{"formula": "monoclinic (P21/c) HfO2 with Si on 12.5% of the cation sites, with the dopants filling adjacent cation planes in turn, normal to the polar phase's b axis", "case": "stress-free, Hf28Si4O64 cell", "xc": "r²SCAN+rVV10", "remark": "the monoclinic phase is strongly distorted", "mean Born dynamical charge of Si [e]": 4.19, "mean Born dynamical charge of Hf [e]": 5.09, "mean Born dynamical charge of O [e]": -2.49}
{"formula": "m-HfO₂ (P21/c) with Si on 6.25% of cation sites, layered dopant ordering in contiguous cation planes normal to the polar-phase c axis", "case": "stress-free, Hf30Si2O64 cell", "xc": "r²SCAN+rVV10", "mean Born dynamical charge of Si [e]": 4.25, "mean Born dynamical charge of Hf [e]": 5.10, "mean Born dynamical charge of O [e]": -2.52}
{"formula": "polar orthorhombic ZrO₂ with Si substituting for 6.25% of the cations", "case": "stress-free, one quasi-random Zr30Si2O64 cell", "xc": "r²SCAN+rVV10", "mean Born dynamical charge of Si [e]": 4.16, "mean Born dynamical charge of Zr [e]": 5.34, "mean Born dynamical charge of O [e]": -2.63}
{"formula": "polar orthorhombic (Pca2_1) Hf₀.₅Zr₀.₅O₂, Si on 3.12% of cation sites, uncompensated O vacancies on 1.56% of O sites", "case": "stress-free, one quasi-random Zr16Hf15SiO63 cell", "xc": "r²SCAN+rVV10", "mean Born dynamical charge of Si [e]": 2.73, "mean Born dynamical charge of Hf [e]": 5.27, "mean Born dynamical charge of Zr [e]": 5.33, "mean Born dynamical charge of O [e]": -2.65}
{"formula": "monoclinic (P21/c) HfO2 with Si on 3.12% of the cation sites and uncompensated vacancies on 1.56% of the O sites", "case": "stress-free, one quasi-random Hf31SiO63 cell", "xc": "r²SCAN+rVV10", "mean Born dynamical charge of Si [e]": 3.12, "mean Born dynamical charge of Hf [e]": 5.15, "mean Born dynamical charge of O [e]": -2.59}
{"formula": "polar orthorhombic (Pca21) Hf0.5Zr0.5O2 with Si on 9.38% of the cation sites", "case": "stress-free, one quasi-random Zr15Hf14Si3O64 cell", "xc": "r²SCAN+rVV10", "mean Born dynamical charge of Si [e]": 4.22, "mean Born dynamical charge of Hf [e]": 5.23, "mean Born dynamical charge of Zr [e]": 5.31, "mean Born dynamical charge of O [e]": -2.59}
{"formula": "O-deficient Si-doped monoclinic HfO₂ (P21/c), 6.25% of cations replaced by Si and 3.12% of O sites vacant without charge compensation", "case": "stress-free, one quasi-random Hf30Si2O62 cell", "xc": "r²SCAN+rVV10", "mean Born dynamical charge of Si [e]": 2.56, "mean Born dynamical charge of Hf [e]": 5.11, "mean Born dynamical charge of O [e]": -2.56}
{"formula": "polar orthorhombic (Pca21) Hf0.5Zr0.5O2 with Si on 6.25% of the cation sites", "case": "stress-free, one quasi-random Hf15Zr15Si2O64 cell", "xc": "r²SCAN+rVV10", "mean Born dynamical charge of Si [e]": 4.16, "mean Born dynamical charge of Hf [e]": 5.23, "mean Born dynamical charge of Zr [e]": 5.28, "mean Born dynamical charge of O [e]": -2.59}